Calculated properties

When the reaction Hf(CH3O)(MeCp)2(CH3)* + H* → Hf(MeCp)2(CH3)* + CH3OH* on Hf/N-terminated HfN(100) is calculated with RPBE//rev-vdW-DF2 (remark: the barrier may be far too high, as the path may not begin at the reactant's lowest pose), the activation energy Ea (reference: reactants adsorbed separately) is 2.98 eV.
We ran optB88-vdW//rev-vdW-DF2 on HI* + Cl* → HCl* + I* on Ir(111) predosed to 7.8 Cl per nm² (slab area 1.03 × 10⁻¹⁴ cm² per cell) (remark: the same calculation in rev-vdW-DF2 missed its lab check on clean surfaces' barriers; the layer rearranges into a higher form than its reference, and a lower one may exist; the barrier may be too high, as the path starts above the reactants' lowest state; the search may have missed a lower arrangement of the layer) and found that its activation energy Ea (reference: reactants adsorbed separately) is 1.08 eV and its reverse activation energy relative to the separately adsorbed products is 1.82 eV.
We ran rev-vdW-DF2 on the reaction Mo(CH2CHCH2)Cp(CO)2* + O* → Mo(CH2CHCH)Cp(CO)2* + OH* on Mo(110) precovered with 9.1 O per nm² (slab area 1.75 × 10⁻¹⁴ cm² per cell) (remark: this method missed its lab check on clean surfaces' barriers; the layer rearranges into a higher form than its reference, and a lower one may exist) and found that its activation energy Ea (reference: reactants adsorbed separately) is 1.62 eV.
When the reaction Hf(CH₃)* + H* → Hf* + CH₄* on Si-terminated HfSi(210) (axes b < c < a) is calculated with rev-vdW-DF2 (remark: this method missed its lab check; the saddle is only one stage's, and another may be higher; a lower minimum lies just before the saddle; DFT didn't follow the whole path), the activation energy Ea (reference: reactants adsorbed separately) is 0.85 eV.